{"formula": "Ta", "sg": "Im-3m, cubic", "case": "point defect Siᵢ", "xc": "RPBE on r²SCAN geometries", "remark": "not checked against measurements", "E_sol(Si) vs. bulk Si [eV]": 2.24}
{"formula": "Ti2N", "sg": "P42/mnm", "case": "Mn on Ti's site, rich limits set by the pure elements or spontaneous vacancies, ignoring other compounds", "xc": "PBEsol on r²SCAN geometries", "remark": "not checked against measurements", "heat of solution of bulk manganese at the Ti-rich limit [eV]": 1.78, "heat of solution of bulk manganese at the N-rich limit [eV]": -0.43}
{"formula": "extra indium atom in H-free silicon oxycarbide glass containing 9% C", "case": "+1 charge state, Fermi level at the middle of the gap, averaged over supercells using the most stable site in each", "xc": "PBEsol on r²SCAN geometries", "remark": "not checked against measurements; the glass is a bond-switching model", "insertion energy relative to bulk In [eV]": 0.54, "E_sol (ref. free In atom) [eV]": -2.18}
{"formula": "Mo", "sg": "Im-3m, cubic", "case": "point defect Cᵢ, lowest-energy site, C coordinated by 6 Mo, C from CH₄ with H₂ released", "xc": "RPBE on rescaled r²SCAN geometries", "remark": "the same calculation in r2SCAN missed its lab check on heats of solution", "dissolution energy neglecting zero-point vibrations [eV]": 2.70, "solution energy E_sol with r²SCAN ZPE [eV]": 2.17}
{"formula": "TiSi", "sg": "Pnma, orthorhombic", "case": "point defect Bᵢ, most favorable position, B surrounded by 2 Si and 4 Ti atoms, supplied by B₂H₆ decomposition with H₂ evolution", "xc": "RPBE on rescaled r²SCAN geometries", "remark": "not checked against measurements", "dissolution energy neglecting zero-point vibrations [eV]": 1.47, "solution energy E_sol with r²SCAN ZPE [eV]": 1.16}
{"formula": "Si₂₇C₁₈O₄₅H₅₄ model of organosilicate glass (SiCOH) with a methyl-to-silicon ratio of 2:3", "case": "one H2 molecule, energetically preferred site in one glass model, centered 3.07 Å from the nearest atom of the unperturbed network, closest approach H–O at 2.88 Å", "xc": "r²SCAN on r²SCAN+rVV10 geometries", "remark": "not checked against measurements; the glass is a bond-switching model", "energy of solution from the gas phase (negative if energetically favourable) [eV]": -0.03}
{"formula": "Rh", "sg": "Fm-3m, cubic", "case": "point defect Co_Rh", "xc": "DFT-r2SCAN", "remark": "not checked against measurements", "E_sol(Co) vs. bulk Co [eV]": 0.20}
{"formula": "TiC", "sg": "Fm-3m, cubic", "case": "B at a vacancy trap on the C sublattice, B with 6 Ti neighbors, incl. vacancy formation, μ_B from α-B, μ_C from elemental C", "xc": "r²SCAN+rVV10 on rescaled r²SCAN geometries", "remark": "not checked against measurements", "dissolution energy neglecting zero-point vibrations [eV]": 1.33}
{"formula": "Ir", "sg": "Fm-3m, cubic", "case": "Cl–vacancy complex, Cl coordinated by 9 Ir, vacancy formation energy included, Cl referenced to gas-phase Cl₂", "xc": "r²SCAN+rVV10 on rescaled r²SCAN geometries", "remark": "not checked against measurements", "dissolution energy neglecting zero-point vibrations [eV]": 4.28, "solution energy E_sol with r²SCAN ZPE [eV]": 4.31}
{"formula": "TiAl", "sg": "P4/mmm", "case": "S trapped at a vacancy of Al, S next to 8 Ti and 4 Al, including the vacancy's formation, S taken from H2S with release of H2, removed Al referred to the pure element", "xc": "PBEsol on rescaled r²SCAN geometries", "remark": "not checked against measurements; run without spin, though r2SCAN would give the crystal moments", "dissolution energy neglecting zero-point vibrations [eV]": 0.15, "solution energy E_sol with r²SCAN ZPE [eV]": 0.04}
{"formula": "HfC", "sg": "Fm-3m, cubic", "case": "point defect Cuᵢ", "xc": "RPBE on r²SCAN geometries", "remark": "not checked against measurements", "E_sol(Cu) vs. bulk Cu [eV]": 5.51}
{"formula": "interstitial Ru in amorphous Ta₂O₅", "case": "+4 charge state, Fermi level at the middle of the gap, averaged over supercells using the most stable site in each", "xc": "r²SCAN+rVV10 on r²SCAN geometries", "remark": "not checked against measurements; a learned potential made the glass", "insertion energy relative to bulk Ru [eV]": 1.33, "E_sol (ref. free Ru atom) [eV]": -5.34}